{"compound": "cubic Y2O3", "space_group": "Ia-3", "system": "Al on Y's site, charge +1, spin 1/2, on the Y site with 6 O at a mean 2.28 Å, about C1 symmetry, nucleus: Al with 4 O at 1.82 to 1.88 Å, part of the defect, 2.89 Å from the atom with the most spin", "method": "DD-PBE0 on HSE06 geometries", "remark": "the isotropic part lacks core polarization", "²⁷Al isotropic hyperfine coupling constant [MHz]": -4.77, "axial part b of the aluminum-27 hyperfine interaction (A∥ = A_iso + 2b) [MHz]": 0.40}
{"compound": "wurtzite AlN", "system": "zirconium-for-aluminum substitution adjacent to a silicon-for-aluminum substitution (ZrAl–SiAl), charge 0, spin 1, about C1 symmetry, nucleus: Al with 4 N at 1.89 to 1.94 Å, 2.8 Å from the atom with the most spin", "method": "r²SCAN on HSE06 geometries", "remark": "the isotropic part lacks core polarization", "²⁷Al isotropic hyperfine coupling constant [MHz]": -1.46, "axial part b of the aluminum-27 hyperfine interaction (A∥ = A_iso + 2b) [MHz]": 2.12}
{"compound": "sinoite (Si2N2O)", "system": "aluminum-for-silicon substitution adjacent to an aluminum-for-silicon substitution (AlSi–AlSi), charge +1, spin 3/2, about C1 symmetry, nucleus: Al with 1 O at 1.68 Å and 3 N at 1.80 to 1.90 Å, part of the defect, 1.86 Å from the atom with the most spin", "method": "DD-PBE0 on HSE06 geometries", "remark": "the isotropic part lacks core polarization", "²⁷Al isotropic hyperfine coupling constant [MHz]": -15.8, "axial part b of the aluminum-27 hyperfine interaction (A∥ = A_iso + 2b) [MHz]": 0.26}
{"compound": "α-Al2O3", "space_group": "R-3c", "system": "interstitial Rh, charge +2, spin 1/2, about Ci symmetry, nucleus: Al with 6 O at 1.82 to 1.99 Å, 3.73 Å from the atom with the most spin, mean of 2 alike", "method": "HSE06 hybrid DFT", "remark": "the isotropic part lacks core polarization", "²⁷Al isotropic hyperfine coupling constant [MHz]": 6.95, "axial part b of the aluminum-27 hyperfine interaction (A∥ = A_iso + 2b) [MHz]": 1.11}
{"compound": "4H-SiC", "space_group": "P63mc", "system": "Al on Si's site next to B on Si's site, 4H polytype, charge -1, spin 1/2, on the hexagonal site of Si and the quasi-cubic site of Si, about Cs symmetry, nucleus: Al with 4 C at 1.97 to 2.02 Å, part of the defect, 3.13 Å from the atom with the most spin", "method": "r²SCAN on HSE06 geometries", "remark": "the isotropic part lacks core polarization", "²⁷Al isotropic hyperfine coupling constant [MHz]": 3.77, "axial part b of the aluminum-27 hyperfine interaction (A∥ = A_iso + 2b) [MHz]": 1.80}
{"compound": "β-Si3N4", "space_group": "P63/m", "system": "boron-for-silicon substitution adjacent to an aluminum-for-silicon substitution (BSi–AlSi), charge -1, spin 1/2, about Cs symmetry, nucleus: Al with 4 N at 1.82 to 1.90 Å, part of the defect, 1.9 Å from the atom with the most spin", "method": "PBEsol on HSE06 geometries", "remark": "the isotropic part lacks core polarization", "²⁷Al isotropic hyperfine coupling constant [MHz]": -20.1, "axial part b of the aluminum-27 hyperfine interaction (A∥ = A_iso + 2b) [MHz]": -0.36}
{"compound": "zircon (ZrSiO4)", "system": "missing oxygen atom adjacent to an aluminum-for-silicon substitution (VO–AlSi), charge 0, spin 1/2, about Cs symmetry, nucleus: Al with 3 O at 1.71 to 1.72 Å, part of the defect and with the most spin", "method": "r²SCAN on HSE06 geometries", "remark": "the isotropic part lacks core polarization", "²⁷Al isotropic hyperfine coupling constant [MHz]": 305, "axial part b of the aluminum-27 hyperfine interaction (A∥ = A_iso + 2b) [MHz]": 25.1}
{"compound": "diamond-cubic Ge", "space_group": "Fd-3m", "system": "Al on Ge's site next to S on Ge's site, at the measured lattice, charge 0, spin 1/2, about C3v symmetry, nucleus: Al with 1 S at 2.41 Å and 3 Ge at 2.46 Å, part of the defect, 3.95 Å from the atom with the most spin", "method": "DD-PBE0 on HSE06 geometries", "remark": "the cell is far too small for this state; sensitive to the k-mesh; the isotropic part lacks core polarization", "²⁷Al isotropic hyperfine coupling constant [MHz]": 4.60, "axial part b of the aluminum-27 hyperfine interaction (A∥ = A_iso + 2b) [MHz]": 1.02}
{"compound": "HfZrO4", "space_group": "Pc", "system": "lanthanum-for-hafnium substitution adjacent to an aluminum-for-hafnium substitution (LaHf–AlHf), polar orthorhombic phase, Hf and Zr in alternate (001) planes, charge -1, spin 1/2, about C1 symmetry, nucleus: Al with 6 O at 1.88 to 2.02 Å, part of the defect, 1.88 Å from the atom with the most spin", "method": "DD-PBE0 on HSE06 geometries", "remark": "this charge is never the stable one; the isotropic part lacks core polarization", "²⁷Al isotropic hyperfine coupling constant [MHz]": -29.3, "axial part b of the aluminum-27 hyperfine interaction (A∥ = A_iso + 2b) [MHz]": 0.86}